Simulation summary

formula	case	theory	remark	ε(+2/+1) − E_VBM(β-Ga2O3) [eV]	ε(+1/0) − E_VBM(β-Ga2O3) [eV]
oxygen vacancy near the a-SiO2/β-Ga2O3(010) interface	0.4 Å into the amorphous SiO2 from interface 1, at a site bonded to 2 Ga + 1 Si	r2SCAN	one site in one model; a metastable level in HSE06; not converged with the cell's size; the same calculation in HSE06 missed its lab check	2.75	1.59